{"compound": "tetragonal Li2TlGaTe4", "space_group": "I-4, tetragonal", "system": "+2% uniaxial strain along [001], other dimensions held", "method": "DFT (r2SCAN)", "strain-induced change in total energy [meV per atom]": 1.550, "uniaxial stress (tension positive) [GPa]": 0.765}
{"compound": "monoclinic Al3Ga2Sb2As3", "space_group": "Cm, monoclinic", "system": "+1% biaxial strain in the (001) plane", "method": "DFT (PBEsol)", "strain-induced change in total energy [meV per atom]": 1.761, "avg. in-plane stress (+ = tension) [GPa]": 1.115}
{"compound": "orthorhombic silicon carbide", "space_group": "Imm2, orthorhombic", "system": "-0.8% biaxial strain in the (100) plane", "method": "PET-OMat-S (machine-learned potential)", "strain-induced change in total energy [meV per atom]": 2.348, "avg. in-plane stress (+ = tension) [GPa]": -4.207}
{"compound": "B3 magnesium telluride", "system": "+2.4% biaxial strain in the (001) plane", "method": "DFT-LDA", "strain-induced change in total energy [meV per atom]": 3.693, "avg. in-plane stress (+ = tension) [GPa]": 0.758}